Computed values

Formula	Space group	Case	Functional	Remark	E_surf [J/m^2]
In₄GaPSb₄(010) surface	Cm	6.7 Å thick film	HISS	doubtful: it includes the strain energy of another functional's geometry	0.56
WNi3Zn2	P4/mmm	(101) surface, 12.9 Å film	MS-PBEl	doubtful: it includes the strain energy of another functional's geometry	2.34
SrPdMnGe₂(100) surface	I4̄m2	4.3 Å thick film	LDA+SOC	doubtful: it includes the strain energy of another functional's geometry	1.31
FePd3Au	C2/c	(001) surface, 6.7 Å film	DFT-PBEsol	-	1.59
Cu2AsSe2S	Cmc21	(010) surface, 7.3 Å film	DFT-PBEsol	-	0.15
Ta₃MoGa₂C₂(112̄0) surface	P3m1	4.6 Å thick film	DFT-HSE06	doubtful: it includes the strain energy of another functional's geometry	2.66
CsCaSbBr₆(112̄0) surface	P312	3.7 Å thick film	DFT-r2SCAN	-	0.18
LaAuCuGa2	P4/nmm	(110) surface, 8.7 Å film	DFT-HSE06	doubtful: it includes the strain energy of another functional's geometry	1.09